crystal & space group & method & superconducting critical temperature T$_c$ at μ* = 0.10 [K] & superconducting critical temperature T$_c$ at μ* = 0.16 [K] \\
\hline
YScAu$_4$ & P4/mmm & PBEsol with spin–orbit coupling & 0.00 & 0.00 \\
BaAuGe$_3$ & I4mm & r2SCAN meta-GGA & 0.59 & 0.00 \\
Sc4PdPt2Zn & R-3m & PBEsol with spin–orbit coupling & 1.3 & 0.47 \\
AuCu3-type ScGa$_3$ & - & r2SCAN meta-GGA & 3.6 & 1.4 \\